DFT (r2SCAN) predicts that Y4As3Sb in Cmmm has an electronic density of states near the Fermi level (within about 0.2 eV) of 0.088 states/eV per atom.
hybrid DFT (HSE06) gives Cd2Zn3S3Te2 in Cm an a-axis lattice constant of 13.77 Å, a b-axis length of 4.155 Å, a c-axis lattice parameter of 10.20 Å, a crystal density of 5.058 g cm⁻³, an average distance from each atom to its closest neighbor of 2.458 Å and an interaxial angle β in the conventional cell of 119.6 deg.
TM gives strontium hexafluorogermanate in Fm-3m ((111) biaxial strain, ε = +2.4%) a calculated band gap of 6.22 eV.
DFT (r2SCAN) predicts that CsRbS in R-3m has a volume per atom of 42.3 Å^3/atom.
r2SCAN+D3(BJ)-ATM gives ZnV2N4 in Fd-3m a volume per atom of 9.9 Å^3/atom.
DFT-PBEsol predicts that GaInPSb in I2<sub>1</sub>2<sub>1</sub>2<sub>1</sub> has a lowest zone-centre optic mode frequency (negative when imaginary) of 54.24 cm⁻¹.
DFT-PBEsol gives LaAgGa<sub>2</sub> in R-3m a calculated band gap of 0.00 eV.
DFT-PBEsol gives K4Au4Se3S in Pm a hole eff. mass (directional harmonic avg.) of 1.971 m_0, a Hill shear modulus of 3.60 GPa, a Young's modulus (Voigt–Reuss–Hill average) of 9.62 GPa, a maximum zone-centre phonon frequency ω<sub>max</sub> of the modelled cell of 333.5 cm⁻¹, an excess enthalpy over a mechanical mixture of Pnma KAuS and Pnma KAuSe of 1.112 meV atom⁻¹ and a Poisson's ratio (Hill) of 0.336.